{"compound": "MgYAu2Cd2", "space_group": "P-3m1", "system": "+1% biaxial strain in the (0001) plane", "method": "HSE12", "remark": "without LO-TO splitting", "top optical phonon [cm-1]": 232}
{"compound": "Sr3NF3", "space_group": "P21/m", "method": "PBEsol", "elastic Debye temperature [K]": 339.4}
{"compound": "BeAg2SiSe4", "space_group": "I-4", "method": "SCAN+rVV10", "mean electron mass [m_e]": 0.16}
{"compound": "AuTiB", "space_group": "P-3m1", "method": "PBEsol", "computed band gap [eV]": 0.00}
{"compound": "CsBr", "space_group": "P63/mmc", "method": "r2SCAN", "lattice constant a [Å]": 5.017, "lattice constant c [Å]": 8.894, "density [g/cm³]": 3.645, "mean distance to the nearest neighbour [Å]": 3.652, "mean distance from Cs to its 6 nearest neighbours [Å]": 3.652, "experimental value": "CsBr (CsCl structure, Pm-3m): density = 4.456 g/cm³"}
{"compound": "Al2W", "space_group": "Cmcm", "method": "HSE12s", "computed band gap [eV]": 0.00}
{"compound": "In3Pd2", "space_group": "P-3m1", "system": "+2.4% uniaxial strain along [0001], other dimensions held", "method": "optB88-vdW", "remark": "doubtful", "energy relative to the unstrained cell [meV/atom]": 4.935}
{"compound": "Zn3V2", "space_group": "P-1", "method": "PBEsol", "volume [Å³/atom]": 13.4}
{"compound": "PtAuTiMg", "space_group": "F-43m", "method": "HISS", "computed band gap [eV]": 0.00}
{"compound": "Al2In2SbAs3", "space_group": "Cm", "method": "r2SCAN", "volume [Å³/atom]": 27.0}
{"compound": "Ge3S5Se", "space_group": "R3", "method": "rVV10", "remark": "doubtful: the gap is so narrow that the bands may be inverted", "mean electron mass [m_e]": 0.31}
{"compound": "HfBa2S2Se2", "space_group": "I4/mmm", "system": "-1.2% biaxial strain in the (001) plane", "method": "HSE06", "strain normal to the (001) plane [%]": 0.636}
{"compound": "PtNiGe", "space_group": "F-43m", "method": "PET-OMat-S (machine-learned potential)", "bulk modulus [GPa]": 156}
{"compound": "HgMgO2", "space_group": "R-3m", "method": "RPA@r2SCAN", "remark": "doubtful: it includes the strain energy of another functional's geometry", "energy of formation [eV/atom]": -1.70}
{"compound": "magnesium orthosilicate", "space_group": "P-3m1", "system": "+1.2% uniaxial strain along [1-100]", "method": "HSE12", "computed band gap [eV]": 7.16, "experimental value": "unstrained Mg2SiO4 (forsterite, Pnma): optical gap = 7.5 eV (single crystal, onset of absorption, possibly excitonic, band gap may be higher, optical transmission)"}
{"compound": "Ti2ZrHf3N6", "space_group": "P-6m2", "method": "MS-PBEl", "volume [Å³/atom]": 11.0}
{"compound": "Ga4SrBa3Si4", "space_group": "P-6m2", "method": "HSE06", "volume [Å³/atom]": 26.1}
{"compound": "In2YNaBr6", "space_group": "R3", "system": "+3.6% shear strain between [0001] and [11-20]", "method": "PBEsol", "lowest optical phonon at the zone centre (negative if imaginary) [cm⁻¹]": 38.45, "mean electronic relative permittivity": 4.111, "long-wavelength refractive index (mean over directions)": 2.028}
{"compound": "B2AsSb", "space_group": "P-4m2", "system": "+1.5% shear strain between [100] and [001]", "method": "WC", "energy relative to the unstrained cell [meV/atom]": 1.317, "shear stress [GPa]": 1.745}
{"compound": "Ti3HfS8", "space_group": "R-3m", "method": "r2SCAN", "density [g/cm³]": 3.902, "mean distance to the nearest neighbour [Å]": 2.443, "lattice constant a [Å]": 6.964, "lattice constant c [Å]": 17.59, "mean distance from Ti to its 6 nearest neighbours [Å]": 2.437, "mean distance from Hf to its 6 nearest neighbours [Å]": 2.521}
{"compound": "HfGeAs", "space_group": "P4/nmm", "method": "LDA (VWN)", "density of states within about 0.2 eV of the Fermi level [states/eV per atom]": 0.357}
{"compound": "MnBeGeSiAs4", "space_group": "I-4", "method": "PBEsol", "net moment [μB/atom]": 0.60}
{"compound": "ZnC4H4Se2S2", "space_group": "C2", "method": "PET-MAD-S 1.6 (machine-learned potential)", "energy of formation [eV/atom]": -0.02}
{"compound": "CaBa2S3", "space_group": "Immm", "method": "MACE-MPA-0 (machine-learned potential)", "bulk modulus [GPa]": 44}
{"compound": "NbSiBi", "space_group": "P4/nmm", "method": "PET-MAD-S 1.6 (machine-learned potential)", "elastic constant C44 [GPa]": 98.69, "Poisson's ratio (Hill average)": 0.251, "longitudinal speed of sound in a polycrystal [km/s]": 4.649, "transverse speed of sound in a polycrystal [km/s]": 2.679, "elastic Debye temperature [K]": 328.6}
{"compound": "calcium zirconate", "space_group": "R-3c", "system": "on the lattice of SrZrO3", "method": "HSE06", "computed band gap [eV]": 5.24}
{"compound": "Zn4BeS4Se", "space_group": "R3m", "method": "PBEsol", "volume [Å³/atom]": 18.8}
{"compound": "RuSc2PbO6", "space_group": "R3", "system": "-1% biaxial strain in the (0001) plane", "method": "SevenNet-l3i5 (machine-learned potential)", "lowest optical phonon at the zone centre (negative if imaginary) [cm⁻¹]": 86.31}
{"compound": "WFe4", "space_group": "I4/mmm", "method": "PBEsol", "density of states within about 0.2 eV of the Fermi level [states/eV per atom]": 0.703, "spin polarisation near the Fermi level [%]": 17.06, "shear modulus (Hill average) [GPa]": 86.79, "Young's modulus (Hill average) [GPa]": 232.2, "elastic constant C11 [GPa]": 301.3, "elastic constant C12 [GPa]": 192.8}
{"compound": "KHgBiBr3Cl3", "space_group": "P1", "method": "PBEsol", "remark": "doubtful: it relaxed to a cell whose proportions differ from the given one's by over 8%; without LO-TO splitting", "top optical phonon [cm-1]": 232}
{"compound": "Ba4Zr3PbO12", "space_group": "Im-3m", "method": "HSE06", "computed band gap [eV]": 3.99}
{"compound": "La2AuCu", "space_group": "Fm-3m", "method": "BEEF-vdW", "volume [Å³/atom]": 26.6}